DFT results

rVV10 predicts that C2H7N3O2 [P-1, no. 2] has an E_f of -0.25 eV per atom.
PBEsol gives ZnIn4P4S [R3m, no. 160] a m_h* (harmonic average over directions) of 0.158 m_0.
PET-OMAD-S (machine-learned potential) predicts that Rb2WClI2Br3 [Fmm2, no. 42] (uniaxial strain ∥ [100]: +1%) has a volume per atom of 33.1 A^3/atom.
LDA predicts that NaCaScF6 [P3, no. 143] (remark: doubtful: it includes the strain energy of another functional's geometry) has an E_f of -3.90 eV per atom.
MACE-MPA-0 (machine-learned potential) predicts that FePt2Ni6 [C2/m, no. 12] (remark: without LO-TO splitting) has a highest Γ-point phonon frequency of 243 cm-1.
optB88-vdW predicts that Nb4Mn4Ru4Al3Ga [P-43m, no. 215] has a mean density of states in a window of roughly ±0.4 eV centred on E_F of 0.873 states/eV per atom, a spin polarisation in the vicinity of the Fermi level of -59.66 % and a largest on-site spin moment of 0.922 μB.
SCAN predicts that indium nitride (InN) [P42/mnm, no. 136] (-0.5% (001) biaxial strain) (remark: doubtful: the gap is so narrow that the bands may be crossed or inverted) has a calculated minimum vertical band gap of 0.126 eV. When unstrained InN (wurtzite, P63mc) is measured, the band gap is 0.69 eV (0 K).
rSCAN gives trirutile lithium hexafluorotitanate a calculated E_gap of 5.25 eV.
HSE06 predicts that SrAg2GeS4 [Pmn21, no. 31] (+3% (100) biaxial strain) has a volume per atom of 25.4 A^3/atom.
r2SCAN predicts that TaCoGa2 [Cmcm] has a bulk modulus B of 188 GPa.
MACE-MPA-0 (machine-learned potential) predicts that AgHgInTe3 [Cm, no. 8] has an isotropic shear modulus μ (Hill approximation) of 11.32 GPa, a Young's modulus E in the Hill approximation of 30.68 GPa, a Voigt-Reuss-Hill Poisson ratio ν_VRH of 0.355, a longitudinal wave velocity of the polycrystalline aggregate of 2.840 km/s, an aggregate shear-wave velocity V_S of 1.347 km/s and a θ_D from the mean sound velocity of 137.0 K.
SCAN gives Pb3Mg2S4Se [R3m] a CBM effective mass of 0.35 m_0.